formula & symmetry & system & theory & remark & result & expt. \\
\hline
In2Al3As5 & Cm & (010) surface, 6.2 Å film & r2SCAN & - & surface energy γ 0.77 J/m2 & - \\
tetragonal Ni₂AgCuIn₈(110) surface & P422, tetragonal & 13.9 Å film & HISS & doubtful: it includes the strain energy of another functional's geometry & surface energy γ 0.67 J/m2 & - \\
orthorhombic MgAsP & Pna2₁, orthorhombic & - & TASK & - & harmonic mean of the directional hole effective masses 1.127 m_e & - \\
TaPd2 & Immm & Sn substituting for Pd, 1 in 18 & PBEsol & - & ΔE_sub 0.50 eV & - \\
orthorhombic Ba₅ZnIn₂(010) surface & Pbam, orthorhombic & 14.1 Å film & HSE06 & - & DOS within ~0.2 eV of EF 0.615 states/eV per atom & - \\
BaPtGa & P213 & (001) surface, 13.6 Å film & HSE06 & doubtful: it includes the strain energy of another functional's geometry & surface energy γ 0.76 J/m2 & - \\
monoclinic RbKMoCl₄Br₂ & C2, monoclinic & - & PBEsol & - & DOS within ~0.4 eV of EF 0.403 states/eV per atom; degree of spin polarisation around EF 99.36 %; highest spin magnetic moment among all atomic sites 1.425 μB & - \\
tetragonal CaMgGa₃(100) surface & I4̄m2, tetragonal & 8.5 Å film & HSE06 & doubtful: it includes the strain energy of another functional's geometry & surface energy γ 0.89 J/m2 & - \\
monoclinic PtPd₈As₂(110) surface & C2/m, monoclinic & 11.5 Å film & PBEsol & - & surface energy γ 1.57 J/m2 & - \\
Mo3Al2C & P4132 & Mg substituting for Mo, 1 in 12 & PBEsol & - & DOS within ~0.4 eV of EF 0.546 states/eV per atom & - \\
TaMo4S6Se4 & Cm & P substituting for Se (site 2 of 4), 1 in 8 & HISS & - & DOS within ~0.4 eV of EF 0.197 states/eV per atom & - \\
rhombohedral Ti₂RhC(112̄0) surface & R3̄m, rhombohedral & 8.9 Å film & SCAN+rVV10 & - & WF 3.66 eV & - \\
rhombohedral Cr₃GaHfSe₈ & R3m, rhombohedral & - & PBEsol+DMFT & - & largest local d moment surviving at long times in the paramagnet 3.206 μB; maximum instantaneous local moment of a d shell 3.419 μB & - \\
orthorhombic Rb₂AgNbS₄(010) surface & Fddd, orthorhombic & 10.1 Å film & PBEsol & - & ionization energy 4.87 eV & - \\
monoclinic Ti₄CoIr₃Ge₄ & Pm, monoclinic & - & r2SCAN & - & DOS within ~0.4 eV of EF 0.665 states/eV per atom; enthalpy of mixing ΔH_mix from the Pnma end members TiIrGe and TiCoGe 4.728 meV/atom & - \\
theta-Al₂Cu & - & - & HSE06 & doubtful: it includes the strain energy of another functional's geometry & formation energy from the elements -0.14 eV atom⁻¹ & formation enthalpy -9.75 kcal/mol (298 K) \\
Zr2ZnGa3 & R-3m & neutral Zr vacancy, 24-atom cell & r2SCAN+rVV10 & - & DOS within ~0.4 eV of EF 0.403 states/eV per atom & - \\
tetragonal SrRuIrGa₂(100) surface & I4̄m2, tetragonal & 12.7 Å film & HSE03 & - & WF 3.96 eV & - \\
orthorhombic La₂ScIr₄Ga₃ & C222, orthorhombic & - & r2SCAN & - & DOS within ~0.4 eV of EF 0.526 states/eV per atom & - \\
tetragonal CaLa₄Zn₅ & P4/mmm, tetragonal & - & EV93 & - & DOS within ~0.2 eV of EF 0.931 states/eV per atom & - \\
monoclinic Rb₂Se₅(010) surface & C2/m, monoclinic & 12.7 Å film & HSE12 & - & ionization energy 4.80 eV & - \\
tetragonal zirconium orthosilicate & I4₁/amd, tetragonal & oxygen-site hydrogen, 1 in 24 & HSE06 & - & ΔE_sub 6.64 eV & - \\
trigonal Cr₂Al(101̄0) surface & P3̄m1, trigonal & 14.1 Å film & HSE06 & - & calculated E_gap 0.00 eV & - \\
CoPSe & P213 & (001) surface, 8.3 Å film & PBEsol & - & conduction band minimum below the vacuum level 4.86 eV & - \\
cubic NiAg₇ & Fm3̄m, cubic & - & vdW-DF-cx & doubtful & DOS within ~0.4 eV of EF 0.388 states/eV per atom & - \\
CaFeC & - & (100) film, about 12 Å thick (on the ordered crystal's own axes), with Cd for the outermost Ca & r2SCAN & - & WF 4.30 eV & - \\
trigonal Ti₃WAl₂C₂ & P3m1, trigonal & neutral aluminum on the carbon site (next to 6 Ti), 32-atom cell & LDA & - & DOS within ~0.4 eV of EF 0.473 states/eV per atom & - \\
tetragonal FePd₈(110) surface & I4/mmm, tetragonal & 11.6 Å film & HSE06 & - & calculated E_gap 0.00 eV & - \\
tetragonal Pd₂Ag₂Al & I4/mmm, tetragonal & - & EAM (force field) & doubtful: it relaxed to a cell whose proportions differ from the given one's by over 8% & modulus of rigidity (Hill average) 39.54 GPa; VRH Young's modulus 107.4 GPa; c11 201.4 GPa; c12 80.37 GPa; c13 106.6 GPa; c33 146.8 GPa & - \\
monoclinic Mg₃Cu₈In & Cm, monoclinic & neutral copper on the magnesium site (next to 12 Cu, 1 In and 3 Mg), 36-atom cell, from the pure elements & BEEF-vdW & doubtful: it includes the strain energy of another functional's geometry & formation energy 0.57 eV & - \\
cubic Co₃Ga & Pm3̄m, cubic & - & PBEsol & - & DOS within ~0.4 eV of EF 1.487 states/eV per atom; degree of spin polarisation around EF -71.23 %; highest spin magnetic moment among all atomic sites 1.335 μB; magnetocrystalline anisotropy energy (positive for an easy axis) 0.000 meV/atom; MAE per unit volume (positive for easy-axis anisotropy) 0.000 MJ/m³; element-resolved orbital moment for the most magnetic element 0.084 μB & - \\
Pt2CuAl & P4/mmm & Li substituting for Al, 12.5% Li & r2SCAN & - & DOS within ~0.4 eV of EF 0.246 states/eV per atom & - \\